r²SCAN+rVV10 run on chlorinated monoclinic HfO2(-111) surface at a Cl coverage of 9.2 nm⁻², reaction HfI3* + Cl* → Hf vacancy + HfClI3(g) at a top Hf atom (originally bonded to 4 O and 3 Cl), 1.31 nm² surface cell (remark: not checked against measurements; includes the strain of a crowded layer; may include a rearrangement of the surface) finished: energy required for desorption of the etch product = 1.50 eV
HSE06-D3(BJ)//r²SCAN+rVV10 run on (0001) surface of fluorinated α-Al2O3, 15.3 F atoms/nm², reaction Al(OH)* + 2 F* → Al vacancy + AlF2(OH)(g) at a top Al atom (originally bonded to 3 O and 3 F), 1.37 nm² surface cell (remark: not checked against measurements) finished: energy required for desorption of the etch product = 4.81 eV
rev-vdW-DF2//r²SCAN+rVV10 run on clean TiO2(110) (rutile), reaction Ti(OCH3)4* + 4 H* (on O) → Ti vacancy holding 4 H + Ti(OCH3)4(g) at a top Ti atom (originally bonded to 5 O), 1.15 nm² surface cell (remark: not checked against measurements; a state may be metastable; sensitive to the slab's thickness) finished: energy required for desorption of the etch product = 2.74 eV
r²SCAN+rVV10 run on fluorinated β-phase Ga2O3(010) with 11.6 F per square nanometre, reaction Ga(hfac)2* + F* → Ga vacancy + GaF(hfac)2(g) at a top Ga atom (originally bonded to 3 F and 2 O), 1.37 nm² surface cell (remark: not checked against measurements; a state may be metastable; the surface is metastable, as it has a lower form) finished: energy required for desorption of the etch product = 4.35 eV
HSE06-D3(BJ)//r²SCAN+rVV10 run on (10-10) surface of fluorinated wurtzite-type ZnO, 11.9 F atoms/nm², reaction Zn(CH3COO)* + F* → Zn vacancy + ZnF(CH3COO)(g) at a top Zn atom (originally bonded to 4 F and 1 O), 1.34 nm² surface cell (remark: not checked against measurements; the surface is metastable, as it has a lower form) finished: energy required for desorption of the etch product = 2.76 eV
RPBE//r²SCAN+rVV10 run on HfF4(100), reaction Hf(TMEDA)* + 4 F* → Hf vacancy + HfF4(TMEDA)(g) (TMEDA = tetramethylethylenediamine) at a top Hf atom (originally bonded to 6 F), 1.52 nm² cell (remark: not checked against measurements) finished: energy required for desorption of the etch product = -1.06 eV
RPBE//r²SCAN+rVV10 run on amorphous ZrF4 model, reaction ZrCl4* → Zr vacancy + ZrCl4(g) at a top Zr atom (originally bonded to 6 F), 1.39 nm² surface cell (remark: not checked against measurements; a state may be metastable; one site of one small amorphous model) finished: energy required for desorption of the etch product = -0.73 eV
r²SCAN+rVV10 run on amorphous AlOF model, reaction Al(acac)2* + F* → Al vacancy + AlF(acac)2(g) at a top Al atom (originally bonded to 4 F and 2 O), for a reconstructed variant of the surface, lateral cell area 1.39 nm² (remark: not checked against measurements; a state may be metastable; one site of one small amorphous model) finished: energy required for desorption of the etch product = 4.98 eV
RPBE//r²SCAN+rVV10 run on defective α-AlF3(01-12) surface with one AlF3 added as an ad-unit, reaction Al(CH3)3* → Al(CH3)3(g) at the added Al atom (originally bonded to 5 F), 1.92 nm² surface cell (remark: not checked against measurements; a state may be metastable) finished: energy required for desorption of the etch product = 0.87 eV
r²SCAN+rVV10 run on CoCl2 (10-14), reaction Co(OCH3)* + Cl* → Co vacancy + CoCl(OCH3)(g) at a top Co atom (originally bonded to 5 Cl), 1.49 nm² surface cell (remark: not checked against measurements) finished: energy required for desorption of the etch product = 3.06 eV
HSE06-D3(BJ)//r²SCAN+rVV10 run on five-coordinate site of ScF3(100), reaction Sc(acac)3* → Sc vacancy + Sc(acac)3(g) at a top Sc atom (originally bonded to 5 F), 1.62 nm² surface cell (remark: not checked against measurements; a state may be metastable; includes a rearrangement of the surface; the vacancy's form may be peculiar to r2SCAN+rVV10) finished: energy required for desorption of the etch product = 3.02 eV
ωB97M-V//r²SCAN+rVV10 run on LaCl3 (10-10), reaction La(CO)2* + 3 Cl* → La vacancy + LaCl3(CO)2(g) at a top La atom (originally bonded to 8 Cl), 1.96 nm² surface cell (remark: not checked against measurements; a state may be metastable) finished: energy required for desorption of the etch product = 5.07 eV